At the PBEsol level, the band of the antisymmetric deformation of CH3 bonded to three Ru (6 modes per cell) at the reacting site after the step AlMe2* → AlMe* + Me* (earlier: AlMe3 monomer dissociates at its bond to Me) on Ru(0001) with no preadsorbed species (supercell cross-section 1.0 nm²) (remark: not checked against measurements; one Me had left the Al atom beforehand, which the equation doesn't show; the product may have lower forms) shows an I<sub>IR</sub> per cell (E ⊥ surface) of 0.3 km/mol. At the HSE06 level, the Mg–N complex (Mg<sub>B</sub>–N<sub>B</sub>) in h-BN in P6<sub>3</sub>/mmc (at the measured lattice, charge 0, spin 1/2, about C1 symmetry, nucleus: B with 3 N at 1.44 to 1.47 Å, 2.46 Å from the atom with the most spin) shows an e²qQ/h for ¹¹B of 3.37 MHz, an EFG asymmetry parameter η of 0.17, a spin density integrated over the atom's Voronoi cell of 0.044 electrons, a s-orbital spin population in the atom's PAW sphere of 0.001 electrons and an atomic p spin population ρ<sub>p</sub> (PAW sphere) of 0.017 electrons. According to r²SCAN+rVV10, a C atom (bonded to 3 H and O) of intact adsorbed MeOH on F-covered AlN(0001) (3 F per 4 topmost Al) (areal coverage of 1.00 per square nanometer) (remark: the slab has an unscreened polarization field; a bond of the surface opens) has a smallest bond length d(C–H) of 1.08 Å, a largest bond length d(C–H) of 1.09 Å, a r(C-O) of 1.46 Å and a height along the surface normal, measured from the adsorbate-free slab's topmost heavy atom of 1.4 Å. According to transition-state theory on RPBE//r²SCAN+rVV10, the reaction Sb(CH3)3(g) → Sb(CH3)2* + CH3* (dissociative adsorption; Sb(CH3)2 goes to the P atom and CH3 to the In atom) at two bonded surface atoms (bare In and bare P) on clean InP(111)A-2×2 (1.80 nm² cell) (remark: r2SCAN+rVV10 missed its lab check on barriers; a higher saddle may lie on the way; a spin crossing wasn't calculated; its electronic state is in doubt; the path was followed in a higher electronic state) has a common logarithm of the barrier-crossing frequency per free site, in s⁻¹, from the gas at 1 Torr and 400 °C of -13.6, a common logarithm of the barrier-crossing frequency per free site, in s⁻¹, from the gas at 1 Torr and 550 °C of -11.0 and a common logarithm of the barrier-crossing frequency per free site, in s⁻¹, from the gas at 1 Torr and 700 °C of -9.1. At the r2SCAN level, Mg on Sn's site in rutile SnO2 in P42/mnm (charge -1, 1 unpaired electron) (remark: sensitive to a small gap between the defect's levels) shows an on-site spring constant k<sub>min</sub> of magnesium in the most compliant direction of 6.7 eV/Å², a Mg self-force constant in the principal direction of intermediate stiffness of 8.4 eV/Å² and a Mg self-force constant along the stiffest principal axis of 11.3 eV/Å². According to ωB97M-V//PBE0-D3(BJ), the gas-phase reaction Cr(CO)5(PF3) → Cr(CO)4(PF3) + CO (remark: this method missed its lab check) has a Gibbs free energy of reaction at 700 K and 1 bar of 50 kJ/mol. According to LAK on r²SCAN geometries, an O atom (bonded to 3 In and 1 Ga; 3.65 Å from the defect) at interstitial H (charge +1; as a hydroxyl; nearest metals In at 2.5 Å, In at 2.7 Å, In at 2.7 Å, In at 2.8 Å and In at 2.9 Å) in amorphous indium-gallium oxide (2:1 In:Ga) (remark: such values missed their lab check; a learned potential made the glass; the sign means little, as η is near 1) has a nuclear quadrupole coupling constant C_Q of ¹⁷O of 2.72 MHz. At the r²SCAN+rVV10 on rescaled rev-vdW-DF2 geometries level, Hf-substituted ZrSi<sub>2</sub>(021) (Si-terminated, one Si → Hf, site depth 5.6 Å) (in the c < a < b setting, Hf leaves the lattice site during relaxation) (remark: the same calculation in rev-vdW-DF2 missed its lab check on pure metals) shows an energy to replace one silicon atom with hafnium using the elemental solids as reservoirs of 1.60 eV. According to HSE06 ΔSCF on r²SCAN+rVV10 geometries, an N atom (in C4H12N2Zr; bonded to 2 C and Zr, and to Ga of the surface) of the adsorbed product of the step O-H* + O-Zr(NMe2)3* → (O)2Zr(NMe2)2* + HNMe2 (earlier: Zr(NMe2)4 binds at O-H and loses NMe2 as HNMe2) on amorphous InGaZnO<sub>4</sub> with 6.9 OH groups/nm² (areal coverage of 0.86 per square nanometer) (remark: its lab check passed, but had no case like this; one small patch, and a learned potential made the glass; the surface is metastable, as it has a lower form; the product may have lower forms) has a N 1s BE (vs. E<sub>vac</sub> of the adsorbate-free surface, one-point calibration to experiment) of 403.27 eV. At the DD-r²SCAN level, Co on Al's site in rhombohedral LaAlO3 in R-3c (in its lowest form at each charge) (remark: rough, as the host's stress is far from linear; the supercell may bias an open shell's anisotropy; not checked against measurements) shows a lowest principal value of the force dipole tensor at defect charge q = -1, Fermi level at the top of the valence band (positive when it dilates the crystal) of 10.5 eV, a middle eigenvalue of the elastic dipole tensor, charge state -1, E<sub>F</sub> at the valence band maximum (positive for lattice expansion) of 12.7 eV and an elastic dipole tensor, max. principal value (q = -1, E<sub>F</sub> at VBM, > 0 for expansion) of 12.7 eV. According to HISS, a S vacancy defect in zinc-blende SZn (total spin moment of 0 μB in the 0 charge state and 1 μB in the -1 charge state) (remark: such barriers missed their lab check, and real ones can be far lower) has a ΔE<sub>b</sub> for electron capture, q = 0 (classical, from potential energy curves along the configuration coordinate) of 0.07 eV. At the r²SCAN on PBEsol geometries level, O atoms randomly occupying interstitial sites in AlNi<sub>3</sub> in Pm-3m (defect-to-lattice-site ratio 5.8:100, initial spin moments aligned parallel) (remark: any ferromagnetism of this host is weak, and may not be real; this functional tends to overestimate metals' moments) shows an average magnitude of the atomic magnetic moments of 0.24 μB and a highest absolute value of the atom-resolved magnetic moments m<sub>i</sub> of 0.70 μB. According to rev-vdW-DF2, the dissociation of adsorbed HCHO into adsorbed CH<sub>2</sub> and O on C<sub>6</sub>H<sub>6</sub>-precovered Mo(110) (1.7 C<sub>6</sub>H<sub>6</sub> per nm²) (cell cross-section 1.75 nm^2) (remark: this method missed its lab check on clean surfaces' barriers) has a barrier height from the adsorbed reactant to the transition state of 0.44 eV and an E<sub>a</sub> of the reverse step, with the products adsorbed apart as the reference of 2.04 eV. According to HSE06, Cr on Al's site in Al7BN8 in Cm (an ordered alloy, on the 4b site with 4 N neighbours at a mean 1.90 Å) has a d<sub>min</sub>(Cr–N), q = 0 of 1.91 Å, a Cr displacement from the ideal lattice site, charge state 0 of 0.12 Å, a d<sub>min</sub>(Cr–N), q = -1 of 2.03 Å, a Cr displacement from the ideal lattice site, charge state -1 of 0.17 Å, a d<sub>min</sub>(Cr–N), q = -2 of 2.06 Å and a Cr displacement from the ideal lattice site, charge state -2 of 0.31 Å. At the HSE06 level, a Mn atom occupying a Hf lattice site in zircon-type HfO<sub>4</sub>Si (charge state -2, S = 5/2, approximately D<sub>2d</sub> symmetry) shows a sum of Hf atomic spin populations of 0.01 electrons, a sum of Mn atomic spin populations of 4.69 electrons, a sum of O atomic spin populations of 0.28 electrons and a sum of Si atomic spin populations of 0.02 electrons. At the r²SCAN+rVV10 level, a rearranged form of hydroxylated hexagonal La2O3(0001), with OH, after adsorbing 3.3 HCl per nm² (1.20 nm² cell) (remark: a rebuilt layer, which a real surface needn't reach) shows a n<sub>bb</sub>,broken per simulation cell of 14. At the r²SCAN ΔSCF on r²SCAN+rVV10 geometries level, an O atom (bonded to C) of intact adsorbed CO on hydroxylated monoclinic ZrO2(-111), with 4.5 bridging OH per nm² (coverage 0.75 per nm²) (remark: not checked against measurements) shows an initial-state contribution to the O 1s core-level shift relative to O bonded to C in gas-phase CO of 0.45 eV. At the HSE06 on r²SCAN geometries level, GaP (F-43m) with 6.25% of the P atoms replaced by Se (1.5×10²¹ cm⁻³) (periodically repeated neutral dopants, lattice constants fixed at the undoped r2SCAN values, no SOC) (remark: this method missed its lab check) shows a calculated electron-induced band gap change in the pristine host (jellium model, equal carrier density) of -0.061 eV. At the HSE06 ΔSCF on r²SCAN geometries level, the N–Zn complex (N<sub>O</sub>–Zn<sub>Cu</sub>) in cuprite (Cu<sub>2</sub>O) (charge 0, atom: Zn with 1 N at 1.83 Å and 1 O at 1.86 Å, part of the defect) (remark: such values missed their lab check, which had only other elements) shows a Zn 2p core-level binding energy shift relative to substitutional Zn on the Cu site in charge state +1 of -1.08 eV. According to r²SCAN+rVV10, a 3-atom Fe cluster on α-cristobalite SiO2(101) with 2.4 OSiMe3 and 2.4 OH per nm² (lowest flat-lying form) (remark: may include a change of the surface itself; an atom lies within the surface) has a shortest Fe-Fe internuclear distance in the cluster of 2.22 Å, a closest contact with a surface H atom of 2.01 Å, an overall charge state of the cluster from Bader charge analysis of 0.44 e, a cluster net spin magnetic moment from Hirshfeld analysis of 8.2 μB and an E<sub>adh</sub>, frozen free-cluster reference (positive = bound) of 1.13 eV. At the PBEsol ΔSCF on r²SCAN+rVV10 geometries level, an O atom (bonded to 3 Al of the surface) of reacted CO2 (split into O (on Al) and CO (on Al)) on bare (111)-oriented aluminum surface (areal coverage of 0.91 per square nanometer) (remark: its lab check passed, but had no case like this; other products may be lower) shows a BE(O 1s) relative to the Fermi edge with single-line experimental calibration of 531.03 eV. According to r²SCAN+rVV10, the band of the twist of CH2 bonded to two C (mixed with the bend of CH bonded to two C and Ru; wag of CH2 bonded to C and Ir; the lower in wavenumber of 2 such; one mode per cell) at the reacting site after the step Ru(EtCp)2 → C14H17Ru* + H* (Ru(EtCp)2 dissociates at a C-H bond of an ethyl's CH3) on Ir(111) with no preadsorbed species (supercell cross-section 1.0 nm²) (remark: such values missed their lab check in r2SCAN+rVV10; the product may have lower forms) has a harmonic vibrational wavenumber ν̃ of 1086 cm^-1. At the HSE06 level, tetragonal (P42/nmc) ZrO2 with Y on 6.25% of the cation sites and Mo on 3.12% of the cation sites (stress-free, one quasi-random Zr29Y2MoO64 cell) (remark: the same calculation in r2SCAN+rVV10 missed its lab check) shows an average clamped static dielectric constant of 39.5, a smallest principal value of ε<sub>r</sub>^S (static) of 21.8, a median principal value of the static relative permittivity tensor, constant strain of 46.3 and an ε<sub>max</sub>^S (static, largest principal value) of 50.5. At the HSE06 at r²SCAN's lattice level, the O–H complex (O<sub>C</sub>–H<sub>i</sub>) in 3C-CSi (3C polytype, charge +1, C2v symmetry, local vibrational mode: the 3rd highest of 3) (remark: may lie within the host's longitudinal optical band) shows a harmonic mode frequency ω (90-site supercell, Brillouin zone sampled at one point) of 1009 cm^-1.